Simulation summary

Formula, Symmetry, Case, Method, Remark, Result
Mo2O3, Ia-3, -, r2SCAN+U, -, incompressibility 186 GPa
ordered Hf0.5Zr0.5O2, P21/c, -, HSE06 hybrid DFT, -, theoretical smallest valence-to-conduction band separation at the same k-point 5.35 eV
Cs2La2S3, P-3m1, -, rev-vdW-DF2, -, volumetric mass density 4.21 g cm⁻³; energy above the convex hull of competing phases 32 meV per atom; Fermi-level density of states 0.53 per eV per atom
Ca3TbAu2As4, R-3m, (10-14) surface, r2SCAN meta-GGA, -, surface energy 0.8 J/m²
GaSb, -, -, r2SCAN+rVV10, -, net magnetization 0.0 μ_B/atom
Ag3GeTe4, I-42m, (001) facet, r2SCAN meta-GGA, -, r²SCAN ΔE_ads(H) 0.00 eV; ΔE_ads(OOH) at the r²SCAN level 4.05 eV; r2SCAN adsorption energy of H relative to that of OOH -4.05 eV
Co8Mn7CrS16, P-4, -, r2SCAN meta-GGA, the magnetic order is undecided, maximum magnetic moment on an individual atom 4.09 Bohr magnetons; magnetization 0.39 T; magnetic energy difference ΔE = E_other − E_FM (lowest-energy other order) -219 meV per magnetic atom
Co2O3, Pbcn, -, r2SCAN+U, -, formation energy from the elements -1.1 eV/atom
Al5GeSe4, P-3m1, -, r2SCAN meta-GGA, -, net magnetization 0.0 μ_B/atom
W3BeB3, Cmcm, (001) facet, r2SCAN meta-GGA, -, surface energy 2.9 J/m²
CdBeTe2, I-42d, -, DD-r2SCANH with spin-orbit coupling, -, "DD-r²SCANH direct–fundamental gap difference E_g,dir − E_g 0.03 eV"
Ti16Ga7C8Br, P-6m2, -, r2SCAN meta-GGA, -, net magnetization 0.0 μ_B/atom
Sr3WO6, R-3, -, r2SCAN meta-GGA, -, volumetric mass density 5.63 g cm⁻³; energy above the convex hull of competing phases 22 meV per atom; cohesive energy per atom 6.01 eV/atom
SrCaAgIO6, P21, (010) facet, r2SCAN meta-GGA, -, surface energy 0.9 J/m²
BaCa4Te5, R-3m, -, HSE06 hybrid DFT, -, theoretical smallest valence-to-conduction band separation at the same k-point 3.01 eV; theoretical SOC-corrected band gap 1.82 eV
Li2Rh3Sn, P-3m1, (10-10) facet, r2SCAN+rVV10, -, surface energy 1.8 J/m²
ordered Mg0.2Zn0.8O, I-4, -, "the study of doping limits (r2SCAN, against HSE06's band edges)", -, p-type pinning level E_pin − E_VBM 0.20 eV; n-type doping limit (E_CBM − E_F) -1.71 eV
Ta7Ru16Al9, Fm-3m, -, r2SCAN meta-GGA, -, formation energy from the elements -0.8 eV/atom
WRu6Si, P-6m2, -, r2SCAN meta-GGA, -, volume per atom 14 Å3/atom
Tl2VO4(AsO4), I-4, -, r2SCAN+rVV10, -, shear modulus μ 37 GPa; elastic modulus (E) 101 GPa
KGaTe2, I4/mcm, -, r2SCAN+rVV10, -, volume per atom 31 Å3/atom
normal spinel Mg2SnO4, Fd-3m, -, r2SCAN meta-GGA, -, volume per atom 11 Å3/atom
KSr2Ti3ON5, P4/nmm, -, r2SCAN meta-GGA, -, surface energy weighted by Wulff facet area fractions 0.51 J/m²; fraction of the Wulff shape covered by the predominant {hkl} family 73 %; Wulff shape flatness 4.79; elongation of the crystal's equilibrium form 1; Wulff crystal sphericity 0.61; formation energy E_f of 5 nm NPs -1.688 eV/atom
rocksalt ScN, -, (100) facet, r2SCAN+rVV10, -, surface energy 1.6 J/m²